Relaxed structures from a DFT study of Ni on Ga's site at the perfect screw dislocation in GaP (F-43m)

They can include metastable forms and reference structures, such as a clean host or a free molecule. Learned potentials proposed many of the starting structures, and made any amorphous part.

The defect in the dipole's cell (Ga287NiP288, charge +1), relaxed in r2SCAN:
576
Lattice="20.4179 -18.8984 1.9269 19.8643 18.8984 -1.9277 0 0 15.4207" pbc="T T T"
Ga 28.95 9.826 -0.932
P 13.308 8.989 -0.722
P 26.708 9.092 -0.726
Ga 13.304 6.628 -0.649
Ga 15.53 9.795 -0.58
P 15.528 12.162 -0.55
Ga 24.45 13.033 -0.572
P 17.796 5.893 -0.486
P 24.487 5.941 -0.543
Ga 20.019 6.698 -0.47
P 20.008 9.059 -0.512
Ga 22.234 9.865 -0.548
P 22.223 12.227 -0.489
Ga 17.752 12.96 -0.46
Ga 17.825 3.533 -0.343
P 17.729 15.319 -0.314
Ga 19.941 16.138 -0.284
Ga 39.147 0.389 0.027
P 19.865 18.493 -0.024
Ga 5.56 0.458 0.102
Ga 28.957 0.525 0.235
P 24.716 -3.512 0.369
Ga 13.576 -2.844 0.372
P 5.473 2.806 0.374
Ga 34.541 3.425 0.44
Ga 26.942 -2.7 0.464
P 32.343 2.462 0.642
Ga 7.699 3.556 0.612
Ga 11.35 -6.057 0.748
P 11.394 -3.737 0.666
P 7.7 5.929 0.712
P 29.227 -6.662 0.804
Ga 30.091 6.665 0.873
P 9.939 9.045 0.944
P 30.089 9.033 0.947
Ga 9.932 6.676 1.026
P 9.091 -6.71 1.077
Ga 31.442 -5.879 1.135
P 31.418 -3.472 1.217
Ga 27.84 3.669 1.248
P 27.833 5.998 1.17
Ga 12.177 9.796 1.155
Ga 25.592 9.881 1.241
P 12.237 2.679 1.295
P 14.438 5.86 1.321
P 25.59 12.248 1.311
Ga 14.387 12.981 1.34
Ga 33.638 -2.701 1.447
Ga 16.662 6.662 1.418
Ga 23.368 6.727 1.392
P 16.654 9.026 1.364
P 23.361 9.088 1.365
Ga 18.88 9.827 1.415
P 4.552 -3.5 1.522
Ga 6.766 -2.665 1.456
P 10.301 -0.554 1.507
P 25.638 2.795 1.515
Ga 14.452 3.496 1.468
P 21.144 5.92 1.465
P 18.868 12.188 1.464
Ga 21.09 12.995 1.462
P 18.952 2.744 1.619
Ga 21.167 3.559 1.602
P 21.056 15.354 1.617
P 33.51 -0.29 1.704
Ga 12.44 0.353 1.848
Ga 25.63 0.425 1.813
P 16.827 -0.432 1.949
P 23.439 -0.379 1.898
Ga 2.194 0.422 1.93
Ga 19.033 0.39 1.897
Ga 35.782 0.383 1.949
P 6.682 -0.326 2.01
P 19.219 -16.156 2.211
Ga 21.437 -15.336 2.222
P 21.343 -3.546 2.199
Ga 16.888 -2.791 2.191
Ga 23.559 -2.726 2.236
P 14.675 -3.605 2.318
P 35.738 2.724 2.314
Ga 4.36 3.586 2.314
P 21.415 -12.977 2.356
Ga 16.926 -12.268 2.404
Ga 23.638 -12.172 2.426
Ga 19.154 -9.084 2.401
P 19.148 -6.719 2.351
Ga 14.685 -5.966 2.448
Ga 21.371 -5.907 2.354
P 14.693 -13.089 2.507
P 16.927 -9.899 2.452
P 23.637 -9.808 2.454
P 25.868 -6.638 2.507
P 28.135 -3.481 2.519
Ga 10.196 -2.803 2.503
Ga 25.863 -9.001 2.581
P 8.823 2.885 2.626
Ga 31.232 3.482 2.632
Ga 12.46 -9.115 2.659
P 12.463 -6.758 2.672
Ga 28.107 -5.858 2.68
P 31.226 5.857 2.737
Ga 8.74 0.563 2.9
Ga 28.902 0.569 2.855
Ga 28.954 9.847 2.923
P 11.078 5.874 3.019
P 32.595 -6.739 3.059
Ga 7.965 -5.867 3.063
P 28.974 2.886 3.13
Ga 11.076 3.5 3.12
Ga 26.714 6.737 3.145
P 13.295 9.026 3.132
P 26.714 9.097 3.142
P 7.986 -3.489 3.224
Ga 30.345 -2.786 3.227
Ga 13.305 6.655 3.206
P 24.489 5.946 3.313
P 20.005 9.053 3.342
Ga 15.521 9.819 3.265
Ga 22.231 9.859 3.307
P 15.509 12.191 3.287
Ga 24.447 13.025 3.278
P 34.789 -3.533 3.377
Ga 24.509 3.586 3.432
P 17.789 5.882 3.367
Ga 20.013 6.692 3.383
P 22.221 12.22 3.365
Ga 17.739 12.973 3.393
Ga 37.02 -2.776 3.544
Ga 3.406 -2.724 3.508
P 15.589 2.704 3.454
P 22.294 2.777 3.546
Ga 17.811 3.519 3.512
P 17.709 15.334 3.538
Ga 19.926 16.147 3.573
P 26.844 -0.326 3.738
P 3.261 -0.378 3.84
P 20.163 -0.404 3.841
P 36.967 -0.423 3.812
Ga 15.632 0.357 3.818
Ga 22.358 0.422 3.808
P 19.844 18.501 3.847
P 13.385 -0.458 3.92
Ga 5.443 0.426 3.924
Ga 32.608 0.395 3.86
Ga 39.172 0.396 3.853
P 22.561 -16.122 4.127
P 18.014 -3.579 4.13
Ga 20.226 -2.76 4.1
Ga 18.095 -15.366 4.168
P 24.701 -3.498 4.223
Ga 13.526 -2.81 4.225
P 30.474 -0.541 4.223
P 5.484 2.797 4.231
P 18.07 -13.01 4.311
Ga 20.294 -12.201 4.291
P 20.285 -9.84 4.331
P 22.503 -6.671 4.306
Ga 18.034 -5.94 4.274
Ga 26.914 -2.665 4.291
Ga 34.597 3.506 4.301
P 24.759 -12.953 4.36
Ga 15.816 -9.111 4.396
Ga 22.511 -9.034 4.365
P 15.814 -6.75 4.36
Ga 24.729 -5.863 4.391
Ga 13.589 -12.271 4.473
Ga 26.983 -12.167 4.529
P 13.594 -9.913 4.539
P 26.984 -9.808 4.531
P 11.28 -3.512 4.501
P 32.379 2.698 4.481
Ga 7.688 3.671 4.508
Ga 11.302 -5.908 4.596
P 7.683 6.002 4.581
Ga 29.22 -9.06 4.749
P 29.229 -6.699 4.664
Ga 30.078 6.667 4.724
P 9.939 9.048 4.803
P 30.084 9.034 4.797
P 9.083 -6.681 4.937
Ga 9.935 6.684 4.881
Ga 31.487 -6.047 4.989
P 27.845 5.927 5.037
Ga 12.175 9.791 5.045
P 31.535 -3.728 5.062
Ga 27.843 3.558 5.135
Ga 25.581 9.887 5.094
P 12.224 2.632 5.179
P 14.43 5.844 5.172
Ga 23.362 6.722 5.248
P 16.648 9.029 5.208
P 23.356 9.084 5.22
P 25.575 12.245 5.169
Ga 14.399 12.936 5.227
Ga 6.783 -2.702 5.286
Ga 14.444 3.472 5.331
P 21.14 5.92 5.319
Ga 16.655 6.659 5.268
Ga 18.877 9.828 5.267
P 18.866 12.193 5.312
Ga 21.092 13 5.314
P 4.557 -3.514 5.372
Ga 33.713 -2.823 5.353
P 25.621 2.806 5.373
Ga 8.709 0.52 5.521
P 18.95 2.744 5.469
Ga 21.165 3.56 5.452
P 21.059 15.362 5.467
Ga 25.71 0.46 5.64
P 33.783 -0.47 5.678
P 16.825 -0.439 5.743
Ga 19.021 0.387 5.718
P 6.57 -0.375 5.801
P 23.494 -0.365 5.757
Ga 2.188 0.422 5.819
Ga 35.934 0.371 5.8
Ga 12.351 0.318 5.917
Ga 16.881 -2.794 6.03
P 19.226 -16.152 6.06
Ga 21.442 -15.338 6.073
P 14.669 -3.612 6.141
P 21.35 -3.536 6.063
Ga 23.566 -2.715 6.099
P 21.418 -12.979 6.209
P 19.154 -6.707 6.212
Ga 21.377 -5.898 6.213
P 35.76 2.71 6.157
Ga 4.357 3.585 6.155
Ga 16.946 -12.234 6.263
Ga 23.641 -12.174 6.282
P 16.939 -9.874 6.313
P 23.633 -9.813 6.308
Ga 19.163 -9.069 6.26
Ga 14.683 -5.972 6.288
P 28.09 -3.514 6.34
P 14.721 -13.033 6.369
Ga 25.861 -9.023 6.431
P 25.854 -6.66 6.356
P 8.816 2.76 6.417
Ga 12.456 -9.116 6.482
P 12.455 -6.755 6.468
Ga 28.085 -5.879 6.522
P 30.439 -0.565 6.528
Ga 31.183 3.512 6.522
Ga 10.196 -2.897 6.571
P 31.21 5.876 6.599
Ga 28.948 9.832 6.779
Ga 7.946 -5.879 6.931
Ga 30.337 -2.892 6.868
P 10.288 -0.571 6.911
P 11.063 5.865 6.87
P 32.592 -6.749 6.977
P 28.963 2.772 7.045
Ga 11.036 3.497 6.951
Ga 26.705 6.746 6.974
P 13.306 8.986 6.988
P 26.707 9.097 6.985
P 7.948 -3.516 7.11
Ga 13.302 6.625 7.061
Ga 15.529 9.79 7.129
Ga 24.45 13.032 7.139
P 17.795 5.894 7.221
P 24.486 5.943 7.167
Ga 20.018 6.698 7.239
P 20.006 9.06 7.196
Ga 22.233 9.864 7.162
P 15.525 12.153 7.158
P 22.222 12.227 7.221
P 34.805 -3.604 7.292
P 15.615 2.711 7.314
Ga 24.5 3.584 7.304
Ga 17.745 12.96 7.253
Ga 37.016 -2.791 7.421
Ga 3.413 -2.716 7.358
P 22.284 2.777 7.4
Ga 17.825 3.534 7.366
P 17.718 15.321 7.401
Ga 19.931 16.139 7.431
Ga 32.495 0.325 7.528
Ga 22.333 0.422 7.64
P 3.33 -0.367 7.708
P 20.126 -0.4 7.687
P 26.719 -0.375 7.654
P 36.96 -0.439 7.723
Ga 15.794 0.367 7.669
Ga 39.153 0.389 7.742
P 19.837 18.492 7.709
P 13.642 -0.485 7.757
Ga 5.553 0.456 7.818
Ga 28.855 0.53 7.91
P 22.557 -16.12 7.987
Ga 18.105 -15.365 8.024
P 17.996 -3.572 7.984
Ga 20.21 -2.756 7.952
Ga 20.298 -12.202 8.145
Ga 18.024 -5.934 8.129
P 24.704 -3.515 8.081
Ga 13.578 -2.843 8.082
P 5.469 2.803 8.088
Ga 34.587 3.471 8.132
P 18.077 -13.009 8.164
P 24.76 -12.952 8.219
P 20.287 -9.842 8.186
Ga 22.511 -9.038 8.222
P 15.801 -6.738 8.217
P 22.502 -6.677 8.162
Ga 24.727 -5.875 8.246
Ga 26.928 -2.702 8.168
Ga 13.581 -12.249 8.331
Ga 15.808 -9.1 8.253
P 32.367 2.629 8.286
Ga 7.696 3.553 8.324
Ga 26.98 -12.149 8.414
P 13.576 -9.882 8.396
P 26.984 -9.793 8.4
P 11.396 -3.736 8.376
P 7.697 5.924 8.424
P 29.22 -6.679 8.515
Ga 11.352 -6.055 8.458
Ga 29.224 -9.049 8.607
Ga 30.083 6.682 8.59
Ga 9.929 6.668 8.738
P 9.934 9.036 8.656
P 30.088 9.044 8.663
P 9.092 -6.705 8.787
Ga 31.438 -5.909 8.849
P 31.421 -3.516 8.93
P 27.829 6.004 8.881
Ga 12.173 9.78 8.87
P 12.236 2.679 9.005
Ga 27.83 3.675 8.952
P 14.437 5.859 9.032
Ga 25.593 9.881 8.954
P 25.591 12.247 9.022
Ga 16.662 6.66 9.128
Ga 23.368 6.727 9.104
P 16.654 9.023 9.074
P 23.361 9.088 9.075
Ga 18.879 9.825 9.125
Ga 14.394 12.929 9.073
P 4.551 -3.502 9.232
Ga 33.664 -2.809 9.207
Ga 6.765 -2.668 9.167
P 10.302 -0.554 9.217
P 25.63 2.798 9.226
Ga 14.452 3.495 9.179
P 21.144 5.92 9.176
P 18.867 12.186 9.173
Ga 21.089 12.994 9.172
P 18.951 2.745 9.33
Ga 21.167 3.559 9.315
P 21.054 15.352 9.327
P 33.533 -0.463 9.523
Ga 25.586 0.428 9.527
P 23.408 -0.379 9.615
Ga 12.44 0.353 9.558
Ga 19.034 0.391 9.609
Ga 35.766 0.356 9.646
P 16.828 -0.431 9.661
P 6.682 -0.329 9.722
Ga 2.174 0.419 9.654
P 19.224 -16.155 9.922
Ga 21.438 -15.336 9.934
P 21.338 -3.546 9.911
Ga 16.889 -2.789 9.903
Ga 23.552 -2.726 9.947
P 14.676 -3.603 10.029
P 35.726 2.703 10.014
Ga 4.354 3.583 10.027
P 21.415 -12.977 10.067
Ga 16.939 -12.249 10.113
Ga 23.638 -12.173 10.138
Ga 19.159 -9.077 10.112
P 19.149 -6.715 10.063
Ga 21.37 -5.905 10.066
P 14.712 -13.058 10.21
P 16.934 -9.885 10.162
P 23.635 -9.81 10.164
P 25.862 -6.642 10.217
Ga 14.686 -5.963 10.159
P 28.124 -3.49 10.221
Ga 10.197 -2.804 10.214
Ga 25.86 -9.005 10.291
P 8.822 2.884 10.336
Ga 31.225 3.481 10.344
Ga 12.462 -9.11 10.372
P 12.464 -6.754 10.384
Ga 28.1 -5.865 10.386
P 31.228 5.851 10.446
Ga 28.879 0.563 10.534
Ga 8.741 0.562 10.61
Ga 28.958 9.838 10.644
P 11.077 5.871 10.731
P 32.592 -6.759 10.776
Ga 7.967 -5.871 10.777
P 28.969 2.879 10.827
Ga 11.075 3.497 10.832
P 13.296 9.019 10.847
P 7.987 -3.492 10.935
Ga 30.337 -2.815 10.919
Ga 13.305 6.65 10.919
Ga 26.717 6.735 10.861
P 26.716 9.095 10.856
P 24.49 5.947 11.027
Ga 15.526 9.802 10.986
Ga 22.231 9.858 11.018
P 15.517 12.167 11.016
Ga 24.449 13.024 10.988
P 34.798 -3.609 11.12
Ga 24.51 3.587 11.146
P 17.789 5.881 11.079
Ga 20.013 6.69 11.094
P 20.005 9.052 11.052
P 22.222 12.219 11.074
Ga 17.742 12.966 11.107
Ga 3.404 -2.726 11.218
P 15.589 2.704 11.165
Ga 17.812 3.519 11.224
Ga 37.006 -2.792 11.27
P 22.295 2.778 11.26
P 17.711 15.326 11.254
Ga 19.926 16.141 11.287
P 26.828 -0.325 11.434
Ga 15.632 0.357 11.53
Ga 22.352 0.423 11.53
P 13.384 -0.459 11.632
P 3.258 -0.38 11.552
P 20.158 -0.403 11.559
P 36.884 -0.441 11.558
Ga 32.582 0.321 11.606
Ga 5.441 0.424 11.635
Ga 39.114 0.384 11.591
P 19.834 18.496 11.558
P 22.554 -16.125 11.842
P 18.013 -3.579 11.842
Ga 20.225 -2.759 11.813
Ga 18.084 -15.38 11.877
P 24.7 -3.498 11.932
Ga 13.525 -2.81 11.937
P 30.441 -0.57 11.882
P 5.483 2.796 11.943
P 18.066 -13.019 12.019
Ga 20.29 -12.207 12.002
P 20.283 -9.844 12.042
P 22.503 -6.672 12.017
Ga 18.033 -5.94 11.986
Ga 26.912 -2.659 11.993
Ga 34.59 3.484 12.004
P 24.755 -12.956 12.072
Ga 15.816 -9.111 12.107
Ga 22.509 -9.036 12.077
P 15.813 -6.75 12.072
Ga 24.729 -5.862 12.102
Ga 13.594 -12.274 12.181
Ga 26.98 -12.17 12.241
P 26.98 -9.812 12.242
P 11.28 -3.513 12.213
P 32.382 2.647 12.169
Ga 7.687 3.671 12.219
P 13.594 -9.916 12.25
Ga 11.302 -5.909 12.309
P 7.682 6.002 12.292
P 29.221 -6.706 12.372
Ga 30.093 6.631 12.448
Ga 29.214 -9.067 12.46
P 9.939 9.049 12.514
P 30.09 9.008 12.518
Ga 9.935 6.684 12.592
P 9.085 -6.687 12.653
Ga 31.476 -6.066 12.701
P 31.515 -3.748 12.768
Ga 27.853 3.544 12.845
P 27.852 5.914 12.75
Ga 12.175 9.792 12.757
Ga 25.581 9.886 12.807
P 12.224 2.631 12.89
P 14.431 5.842 12.884
P 16.653 9.021 12.927
P 23.356 9.084 12.931
P 25.576 12.244 12.88
Ga 14.397 12.936 12.943
Ga 6.785 -2.703 12.994
Ga 14.445 3.471 13.043
P 21.14 5.92 13.031
Ga 16.657 6.654 12.983
Ga 23.362 6.722 12.96
Ga 18.88 9.825 12.979
P 18.872 12.188 13.024
Ga 21.096 12.998 13.024
P 4.559 -3.516 13.08
Ga 33.689 -2.862 13.061
P 25.627 2.801 13.085
Ga 8.713 0.52 13.228
P 18.95 2.744 13.181
Ga 21.165 3.561 13.165
P 21.067 15.359 13.174
Ga 19.019 0.387 13.433
Ga 25.732 0.456 13.358
P 33.616 -0.535 13.537
P 6.575 -0.376 13.508
P 16.823 -0.44 13.456
P 23.508 -0.364 13.474
Ga 2.182 0.421 13.527
Ga 12.351 0.317 13.628
Ga 35.811 0.339 13.577
Ga 16.879 -2.796 13.742
P 19.206 -16.161 13.777
Ga 21.428 -15.346 13.787
P 21.353 -3.537 13.774
Ga 23.569 -2.714 13.81
P 21.412 -12.984 13.921
P 19.154 -6.71 13.923
Ga 21.377 -5.899 13.924
P 14.668 -3.615 13.852
P 35.722 2.688 13.882
Ga 4.355 3.586 13.865
Ga 16.94 -12.245 13.971
Ga 23.638 -12.174 13.993
P 16.936 -9.882 14.023
P 23.635 -9.811 14.019
Ga 19.161 -9.073 13.971
Ga 14.681 -5.976 14
P 28.108 -3.483 14.045
P 14.717 -13.051 14.077
Ga 25.865 -9.016 14.141
P 25.865 -6.648 14.066
P 8.819 2.76 14.126
Ga 12.457 -9.125 14.194
P 12.454 -6.762 14.181
Ga 28.099 -5.858 14.23
P 30.593 -0.495 14.179
Ga 31.213 3.4 14.243
Ga 10.196 -2.897 14.282
P 31.23 5.803 14.325
Ga 7.946 -5.881 14.643
Ga 30.361 -2.833 14.57
P 10.289 -0.572 14.622
P 11.064 5.867 14.581
P 32.59 -6.745 14.69
Ga 11.037 3.499 14.661
Ga 26.708 6.739 14.685
P 7.948 -3.517 14.821
P 28.971 2.755 14.761
P 34.8 -3.597 15.007
P 15.615 2.71 15.025
Ga 24.505 3.581 15.015
Ga 37.015 -2.794 15.134
Ga 3.419 -2.717 15.066
P 22.287 2.777 15.111
Ni 32.442 0.301 15.249
P 3.341 -0.367 15.408
P 20.132 -0.4 15.399
P 26.794 -0.375 15.357
P 36.95 -0.443 15.443
Ga 15.792 0.367 15.38
Ga 22.343 0.421 15.353
P 13.641 -0.486 15.468
P 22.553 -16.121 15.697
Ga 18.078 -15.384 15.74
P 17.997 -3.575 15.694
Ga 20.212 -2.756 15.663
Ga 18.023 -5.937 15.839
P 18.064 -13.024 15.876
P 24.761 -12.95 15.929
Ga 20.289 -12.211 15.857
P 20.284 -9.849 15.896
Ga 22.51 -9.039 15.932
P 15.799 -6.745 15.928
P 22.505 -6.677 15.872
Ga 13.579 -12.27 16.043
Ga 15.805 -9.11 15.964
Ga 24.732 -5.872 15.957
Ga 26.981 -12.144 16.123
P 13.574 -9.899 16.108
P 26.988 -9.786 16.11
Ga 29.229 -9.037 16.316
